Computed values

Q: What does DFT-r2SCAN give for θ-CuAl2(001) (Al-terminated)/α-quartz SiO2(0001) (O-terminated) CSL interface with Ti in place of Cu (substitutional at the most loosely packed Cu site, 1.08 nm² per solute, 3:5 supercell matching, rotation 15°, in-plane strain in SiO2 of 3.5% and -0.4%) (remark: not checked against measurements; an idealized interface, with no sites tried inside the SiO2; the partner has distorted)?
A: The impurity segregation energy with respect to a substitutional lattice site in bulk CuAl2 (negative if bound) is -1.06 eV.

Task: estimate the DFT-r2SCAN result for Sn on the Al site at the (112)[1-10] symmetric tilt grain boundary in θ-CuAl2 (replacing Al at the most open boundary site, coverage of one solute atom per 0.83 nm²) (remark: not checked against measurements).
Answer: impurity segregation energy with respect to a substitutional lattice site in bulk CuAl2 (negative if bound) -0.29 eV

Q: What does DFT-r2SCAN give for Ru on the Cu site at the CSL interface between Al-terminated θ-CuAl2(001) and N-terminated TaN(0001) in the WC structure (solute at the most compressed of the Cu sites, 1.08 nm² of interface per solute, matching 3:15 surface unit cells, rotated 15°, TaN at 0.1% and -3.7% strain) (remark: not checked against measurements; an idealized interface, with no sites tried inside the TaN)?
A: The impurity segregation energy with respect to a substitutional lattice site in bulk CuAl2 (negative if bound) is 0.17 eV.

Q: What does r²SCAN+rVV10 give for Mg substituting for Al at the coincidence interface of Al-terminated θ-CuAl2(001) with two sheets of graphene (one solute atom per 1.08 nm², matched at 3:20 surface cells, rotated by 15°, graphene strained by 3.5% and -0.4%) (remark: not checked against measurements; an idealized interface, with no sites tried inside the graphene)?
A: The minimum segregation energy over all sites, relative to a substitutional site in bulk CuAl2 (negative if bound) is -0.40 eV.